DFT results

* h-BN (P63/mmc), at 2 GPa: GFN1-xTB (tight binding) (remark: doubtful) hole eff. mass (directional harmonic avg.) 1.164 m_0
* AgScPt<sub>3</sub>O<sub>8</sub> (R3m): PW91 calculated smallest valence-to-conduction band gap at the same k-point 1.113 eV
* ZrVTi2Ge2Si6 (C2): PET-OMat-S (machine-learned potential) average volume per atom 15 Å^3/atom
* wurtzite MgS (P63mc), started as Cmc21: rVV10 (remark: doubtful: it includes the strain energy of another functional's geometry) formation energy -1.6 eV/atom; vs expt.: MgS (rock salt, Fm-3m): formation enthalpy -346 kJ/mol
* Pb2SeS, sheet: rev-vdW-DF2 (remark: doubtful: it includes the strain energy of another functional's geometry) formation energy -0.4 eV/atom
* ScAlO<sub>3</sub> (R3): DFT (PBEsol) (remark: doubtful) electron effective mass m* 2.27 m_0
* NiSnO<sub>2</sub>Cl<sub>2</sub>, ultrathin sheet, +0.75% uniaxial strain along the shortest lattice vector: HSEsol (remark: doubtful) electron affinity 4.1 eV
* Ru2NiAl (Fm-3m): revPBE mean density of states in a window of roughly ±0.2 eV centred on E<sub>F</sub> 1.127 states/eV per atom, average electron speed at the Fermi level 2.730 10⁵ m/s